Computed values

Within r²SCAN+U, CoP$_2$O$_7$ [P2$_1$, no. 4] is found to have an electron density of states mass of 15 m_e, an effective density of conduction states at 300 K of 1.4e+21 per cm³, a distance to the next conduction band of its spin of 0.00 eV, a hole mass of 14 m_e, a hole density of states mass of 12 m_e and an effective density of valence states at 300 K of 1.1e+21 per cm³.
NaTeF6 [P312] was studied in DFT (r2SCAN), where its electron density of states mass equals 8.2 m_e, its effective density of conduction states at 300 K equals 5.9e+20 per cm³, its distance to the next conduction band of its spin equals 4.47 eV, its hole mass equals 7.8 m_e, its hole density of states mass equals 8.5 m_e and its effective density of valence states at 300 K equals 6.2e+20 per cm³.